crystal  symmetry  case  functional  remark  result
tungsten monocarbide  P-6m2  In diffusion via vacancies, on W's site, paired with a vacancy of W, rich limits set by the pure elements or spontaneous vacancies, ignoring other compounds  RPBE on r2SCAN geometries  the same calculation in r2SCAN missed its lab check; diffusion in real samples may be far faster  diffusion activation energy at the equilibrium vacancy concentration under W-rich conditions 9.22 eV; diffusion activation energy at the equilibrium vacancy concentration under C-rich conditions 8.82 eV
RuTi  Pm-3m  Be migration by the vacancy mechanism, on Ti's site, paired with a vacancy of Ti, rich limits set by the pure elements or spontaneous vacancies, ignoring other compounds  PBEsol on r2SCAN geometries  the same calculation in r2SCAN missed its lab check; may not be converged with the cell's size; an upper bound; diffusion in real samples may be far faster  diffusion activation energy at the equilibrium vacancy concentration under Ru-rich conditions 5.29 eV; diffusion activation energy at the equilibrium vacancy concentration under Ti-rich conditions 6.80 eV
Ru₂Al₃  I4/mmm  Y diffusion via vacancies, on Ru's site, paired with a vacancy of Ru, rich limits set by the pure elements or spontaneous vacancies, ignoring other compounds  DFT (r2SCAN)  this method missed its lab check; an upper bound; diffusion in real samples may be far faster  diffusion activation energy at the equilibrium vacancy concentration under Ru-rich conditions 5.09 eV; diffusion activation energy at the equilibrium vacancy concentration under Al-rich conditions 3.17 eV